Simulation summary

aqueous-phase scission of the germanium–oxygen bond in Ge(OH)F2-OGe(OH)3 (a molecular model for GeO2) by the HF2⁻ ion (3 additional explicit H₂O, etchant at 1 mol L⁻¹, associative reaction path) was studied in ωB97M-V/SMD//B3LYP-D4 (remark: this method missed its lab check; the change with temperature is unreliable), where its ΔG‡ at 80 °C (maximum rise in G from the reactants or any prior on- or off-path minimum) equals 39.2 kJ/mol and its per-bond log10 TST rate (rate in s⁻¹) for 1 M etchant at T = 80 °C equals 7.1.
Within HISS, Hf replacing Si complexed with an O monovacancy in α-quartz silicon dioxide in P3221 (total magnetization (μB): 0 for q = +2, 1 for q = +1, metastable minimum for q = +1) (remark: it has rearranged away from the named sites; one charge is never the lowest (negative U); an unsure charge correction; other motions may carry the capture; one vibration describes it poorly; such barriers missed their lab check, and real ones can be far lower) is found to have a non-radiative electron-capture barrier by Marcus theory, starting from charge state +2 of 0.42 eV.
Within DFT-PBEsol, the B step edge (close-packed, triangular microfacet) on the (111) face of cubic metallic rhodium in Fm-3m (unreconstructed monatomic step, vicinal (553) surface, terrace width 10.0 Å, averaged over Rh atoms with coordination number 9 (cutoff 3.20 Å)) is found to have an atomic shift from the bulk-truncated position perpendicular to the vicinal plane (positive toward the vacuum) of -0.05 Å, a mean bond-length relaxation (d − d_bulk)/d_bulk of -0.9 % and an εd − EF (occupied states only) of -2.61 eV.
Within r²SCAN + defect scattering theory, Cd on a lattice site in cubic tantalum metal in Im-3m is found to have a dρ_0/dc (c → 0) of 5.38 μΩ cm per at.%.
Within transition-state theory on optB88-vdW//r²SCAN+rVV10, the reaction C2H3O2* + H2O → AcOH + OH* at a full inhibitor layer of acetic acid (bound by AcOH + NH2* → C2H3O2* + NH3; 4.3 per nm²) on amorphous Si3N4 with 4.3 NH2 and 4.3 NH per nm² (1.16 nm² cell, gas at 10 Pa) (remark: r2SCAN+rVV10 missed its lab check on layers' densities and losses; its edge-sharing tetrahedra may be unusually reactive; one patch of a glass that a learned potential made; the saddle covers only part of the step; the slab has a lower form; the top comes before the co-reactant splits) is found to have an Arrhenius activation energy of the surface reaction starting from the adsorbed state at 250 °C of 0.90 eV, a log10 of the rate constant from the adsorbed state in s⁻¹ at 250 °C of 2.6, a log10(k_rev/s⁻¹) at 250 °C of 0.8 and a log10 of the reactive sticking coefficient at 250 °C of -8.4.
Within RPBE//rev-vdW-DF2, the reaction WH2(Cp)* → WH2* + (Cp)* on W(110) (remark: DFT didn't follow the whole path) is found to have an Ea from the adsorbed reactant of 2.11 eV.
an antiparallel bilayer of boron phosphide on WS2 in AbA Cb stacking (stacking sequence read from the bottom up, capital letters denote anions, lattice-matched by strain) was studied in rev-vdW-DF2 (remark: not checked against measurements), where its Ev vs. top-surface vacuum level equals -5.295 eV and its E_CBM w.r.t. the vacuum above the top surface equals -4.412 eV.
Within DFT-r2SCAN, the 11 non-hydroxyl O atoms (those within 4 Å of the defect) at interstitial H (charge -1; as a hydroxyl; nearest metals Ga at 2.5 Å, In at 2.6 Å, Zn at 2.8 Å, In at 3.0 Å and In at 3.1 Å) in low-density amorphous structure of InGaZnO4 at 5.24 grams per cubic centimetre (remark: not checked against measurements; a learned potential made the glass; metals trap two of the electrons, and in HSE06 such forms are almost never as stable as charge +1; without the cell's charged background, about 0.2 eV higher per unit of positive charge) is found to have an initial-state contribution to the mean oxygen 1s binding-energy shift from the same atoms in the absence of the defect of 0.07 eV.
One CO2 molecule in hydrogenated amorphous carbon (a-C:H) with 36% H (modelled as C96H54) (at one cell's lowest site, centred 2.05 Å from the nearest atom of the undisturbed glass, closest contact O to H 2.27 Å) was studied in rev-vdW-DF2 on r²SCAN+rVV10 geometries (remark: not checked against measurements; the glass is a bond-switching model; for the intact gas, which may also react with the glass), where its incorporation energy relative to the isolated gas species (negative if bound) equals 0.20 eV.
Within r²SCAN-D4//ωB97X-D3(BJ), gaseous ScBr2(NH2) (name: amidodibromoscandium) (remark: not checked against measurements) is found to have an IE_v of 9.72 eV, an adiabatic IP of 9.09 eV, a vertical electron affinity of 1.05 eV, an adiabatic electron affinity (AEA) of 1.26 eV and an anion VDE of 1.45 eV.
Within rev-vdW-DF2//r²SCAN+rVV10, SiH4 adsorbed on bare Si0.5Ge0.5(100), with buckled dimers (p(2×2)) (coverage 0.82 per nm², intact) (remark: the same calculation in r2SCAN+rVV10 missed its lab check; one random arrangement of the alloy) is found to have an electronic adsorption energy ΔE_ads, exothermic negative of -0.34 eV.
the reaction SiFI3* → SiI3* + F* on Si-terminated tetragonal MoSi2(112) was studied in harmonic transition-state theory on optB88-vdW//rev-vdW-DF2 (remark: the same calculation in rev-vdW-DF2 missed its lab check on barriers; an adsorbate has partly split; the path may rise further; a lower path, on which other bonds change too, may exist; the barrier may be far too high, as the path may not begin at the reactant's lowest pose; only an estimate, as no saddle converged), where its log10(kf/s⁻¹) at 200 °C equals -9.3, its log10(kf/s⁻¹) at 300 °C equals -5.8 and its log10(kf/s⁻¹) at 400 °C equals -3.2.
An O atom (bonded to 2 In, 1 Ga and 1 Zn; 3.30 Å from the defect) at an O vacancy holding two H (charge +2; as one H on metal and a hydroxyl; the missing O was bonded to 4 In; nearest metals In at 2.1 Å, In at 2.3 Å, In at 2.6 Å, In at 2.6 Å and In at 3.3 Å) in amorphous In-Ga-Zn-O (In:Ga:Zn = 4:2:3) was studied in DFT-r2SCAN (remark: not checked against measurements; a learned potential made the glass; without the cell's charged background, about 0.2 eV higher per unit of positive charge; with the core hole its sign may differ), where its initial-state O 1s core-level binding energy shift relative to the O average in the defect-free film equals 0.35 eV and its initial-state O 1s core-level shift (CLS) from the same atom's binding energy in the pristine structure equals -0.05 eV.
the reaction Mo(CH2CHCH2)Cp(CO)2* → MoCp(CO)2* + CH2CHCH2* on Mo(110) was studied in r²SCAN+rVV10//rev-vdW-DF2 (remark: this method puts whole depositions too far uphill), where its reaction energy E_rxn, non-interacting separate adsorbates equals -1.46 eV.
Sb adatom on freestanding h-BN monolayer with one B vacancy and 3 O substituents on its rim (in its adsorbed configuration) was studied in r²SCAN+rVV10 (remark: this method missed its lab check), where its vertical distance from the sheet midplane equals 3.26 Å.
Within TASK, an O vacancy with added Cl near the interface of orthorhombic Hf0.5Zr0.5O2(100) on amorphous SiO2 (depth into orthorhombic Hf0.5Zr0.5O2 from interface 1: 0.3 Å) (remark: one site in one model; includes a wider rearrangement of the stack; the same calculation in HSE06 missed its lab check) is found to have a thermodynamic transition level (+3/+1) with respect to the valence band maximum of orthorhombic Hf0.5Zr0.5O2 of 0.13 eV and a thermodynamic transition level (+1/-1) with respect to the valence band maximum of orthorhombic Hf0.5Zr0.5O2 of 4.22 eV.
the gas-phase dissociative ionization e⁻ + SiMe2(OSiMe3)2 → SiMe2(OSiMe3)⁺ + OSiMe3 + 2 e⁻ (parent molecule: octamethyltrisiloxane) was studied in r²SCAN-D4//ωB97X-D3(BJ) (remark: not checked against measurements), where its 0 K thermochemical threshold energy equals 11.59 eV.
Within r²SCAN+rVV10, a freestanding (111)-oriented HfO2 thin film 5 cation layers thick, cut from the ferroelectric orthorhombic Pca2_1 phase (top and bottom surfaces each with 1 adsorbed NH3 per 45 Å² cell, polar direction c) (remark: not checked against measurements; sensitive to the arrangement of H; the k-mesh can miss a band edge) is found to have an electron affinity of the P+ face measured from the bulk EC of 0.11 eV and an electron affinity from the bulk CBM at the negative polar surface of 2.08 eV.
CHCHCH(O)CHCCC* + O* -> CCHCH(O)CHCCC* + OH* on Ru (10-11) was studied in rev-vdW-DF2 (remark: not checked against measurements), where its reaction energy E_rxn, non-interacting separate adsorbates equals -0.14 eV.
Within scalar-relativistic r²SCAN, an isolated S⁰–Ni⁰ atom pair (b = 0 trajectory on the lowest electronic state found, as a function of relative translational energy) (remark: not checked against measurements) is found to have a r_min(E = 1 eV) of 1.482 Å, a r_min(E = 3 eV) of 1.426 Å, a r_min(E = 10 eV) of 1.297 Å, a r_min(E = 30 eV) of 1.112 Å, a r_min(E = 100 eV) of 0.877 Å and a r_min(E = 300 eV) of 0.684 Å.
Within ωB97M-V//r²SCAN+rVV10, the reaction Ga(CH3)2* + F* + CH4(g) → Ga(CH3)3* + HF(g) at the added Ga atom (originally bonded to 6 F) on GaF3(01-12) with one added GaF3 unit (2.01 nm² cell) (remark: not checked against measurements; a state may be metastable) is found to have a reaction energy for uptake of the ligand of 1.94 eV.
(In, La)-codoped w-AlN with In on 4.17% and La on 4.17% of cation sites (zero pressure, one Al44In2La2N48 SQS) was studied in DFT-HSE06 (remark: the same calculation in r2SCAN+rVV10 missed its lab check), where its square of the thickness-mode electromechanical coupling factor kt equals 6.5 %.
Within optB88-vdW//r²SCAN+rVV10, the reaction [C6H5N]H* + SiH3(NiPr2) → [C6H5N]SiH3* + HNiPr2 (SiH3(NiPr2) = (diisopropylamino)silane) at a full inhibitor layer of aniline (bound by aniline → C6H6N* + ½ H2; 5.4 per nm²) on clean Cu(111) surface (1.48 nm² supercell) (remark: not checked against measurements; from a constrained structure, not a true saddle) is found to have an apparent activation energy relative to the separated reactants of 6.18 eV and a reaction barrier from the adsorbed state of 6.77 eV.
Within HISS, Mn replacing Ga in β-gallia (on Ga bonded to 6 O at 2.00 Å on average, magnetization 4 μB per cell at charge 0 and 5 μB per cell at charge -1) (remark: the host also self-traps holes; such values missed their lab check) is found to have a vertical PL energy, valence band hole captured by the defect at q = -1 of 2.22 eV and a vertical hole photoionization energy of the defect in charge state 0 of 5.38 eV.
The 13 O atoms (those within 4 Å of the defect) at interstitial H (charge -1; as H on metal; nearest metals Zn at 1.6 Å, In at 2.0 Å, Zn at 3.0 Å, Ga at 3.1 Å and Zn at 3.2 Å) in amorphous In-Ga-Zn-O (In:Ga:Zn = 5:1:6) was studied in DFT-r2SCAN (remark: not checked against measurements; a learned potential made the glass; usually not the lowest form at this charge; without the cell's charged background, about 0.2 eV higher per unit of positive charge), where its initial-state contribution to the mean oxygen 1s binding-energy shift from the same atoms in the absence of the defect equals -0.21 eV.
Within DFT-PBEsol, the anatase polymorph of TiO2 with 2 O-site vacancies and substitution of 4 Ti by Ga per 8 formula units (most stable configuration found, fully relaxed cell, P1 symmetry, ideal anatase axes with a ≤ b) (remark: not checked against measurements; the anatase cell is probably only metastable; the anatase cell is partly reconstructed; an anion lies between two sites, so this means little; includes local shifts around the defects) is found to have an average Ti polar off-centering along a of 0.028 Å, a mean Ti polar displacement along the b axis of 0.058 Å, a mean polar off-centring of titanium along the c axis of 0.127 Å and an ionic contribution to the polarization based on formal charges of 23.4 μC/cm².
An O atom (bonded to 2 In and 1 Ga; 3.75 Å from the defect) at an O vacancy holding one H (charge -1; as H on metal; the missing O was bonded to 3 In; nearest metals In at 1.7 Å, In at 1.9 Å, In at 2.4 Å, Ga at 3.4 Å and In at 3.4 Å) in indium gallium oxide (amorphous, 1 In per 1 Ga) was studied in DFT-r2SCAN (remark: not checked against measurements; a learned potential made the glass; metals trap two of the electrons, and in HSE06 such forms are almost never as stable as charge +1; without the cell's charged background, about 0.2 eV higher per unit of positive charge; with the core hole its sign may differ), where its initial-state O 1s core-level binding energy shift relative to the O average in the defect-free film equals -0.07 eV and its initial-state O 1s core-level shift (CLS) from the same atom's binding energy in the pristine structure equals -0.07 eV.
Within DFT-PBEsol, zirconium-alloyed rutile TiO2 containing 1 Zr in place of Ti per 8 formula units ((110) film coherently strained to RuO2, space group P1, ideal rutile axes with a ≤ b) (remark: not checked against measurements; functionals give different space groups; for one orientation of the dopants) is found to have a unit-cell edge length a of 4.529 Å, a lattice parameter b of 4.529 Å, a c lattice parameter of 3.094 Å, a cell volume divided by the number of formula units of 31.73 Å³ and a max. cell-angle deviation from 90° of 0.8 degrees.
Within r²SCAN + SOC + Boltzmann transport with a constant mean free path, Au in Fm-3m (r2SCAN structure) (remark: the same calculation in r2SCAN missed its lab check) is found to have an ordinary Hall coefficient for ωcτ ≪ 1 at 295 K (RH < 0 for electrons) of -0.660 ×10⁻¹⁰ m³/C.
The band of the rock of CH3 bonded to N (mixed with the rock of CH3 bonded to C; the higher in wavenumber of 2 such; 2 modes per cell) at the reacting site after the step Si-H* + Hf(NEtMe)4 → Si-Hf(NEtMe)3* + HNEtMe on Si(100)-(2×1), with one H on each dimer atom (1.2 nm² cell) was studied in rev-vdW-DF2 (remark: not checked against measurements; the product may have lower forms), where its infrared band strength per cell for out-of-plane polarisation equals 10 km/mol.
CHNH2(ads) on Si-terminated TiSi2(111), C54 phase was studied in RPBE//rev-vdW-DF2 (remark: the same calculation in rev-vdW-DF2 missed its lab check), where its E_form (ref. CH4(g), NH3(g), H2(g)) equals 2.00 eV.
Within r²SCAN (VASP), Ca substituting for Ga at the (111) coherent twin boundary in cubic gallium(III) arsenide in F-43m (ortho-twin, in the -1 charge state) (remark: not checked against measurements; uncertain by about 0.005 eV from the potential step across the fault) is found to have a dopant segregation energy at the site closest to the fault plane, taken from the side of the polar fault with the lower dopant energy, negative values meaning segregation is favored of -0.073 eV and a minimum segregation energy over sites near the planar fault, for the side of the polar fault on which the defect has the lower energy, negative if bound to the fault of -0.112 eV.